Computed values

Task: estimate the r2SCAN+rVV10 result for a gain peak (mostly the O-H stretch of OH bonded to Si) in the infrared difference spectrum (after less before, reacting groups only, field normal to the surface, 20 cm-1 line width) of the step O-H* + MoO2Cl2 → O-MoO2Cl* + HCl on Si(100)-(2×1) with coadsorbed OH and H (one pair per dimer, all OH along one edge of the dimer row) (1.2 nm² cell) (remark: the product may have lower forms).
Answer: harmonic frequency 3770 cm⁻¹

Q: What does r2SCAN+rVV10 give for the band of the antisymmetric Si-H stretch of SiH3 bonded to O (one mode per cell) at the reacting site before the step O-H* + O-SiH3* → (O)2SiH2* + H2 (earlier: SiH3(NiPr2) binds at O-H and loses NiPr2 as HNiPr2) on amorphous SiO2 with 4.1 OH per nm² (1.5 nm² cell) (remark: such values missed their lab check in r2SCAN+rVV10; one small patch, and a learned potential made the glass)?
A: The harmonic frequency is 2260 cm⁻¹, the Morse-estimated fundamental ν_01 is 2184 cm⁻¹ and the harmonic frequency with H replaced by D is 1634 cm⁻¹.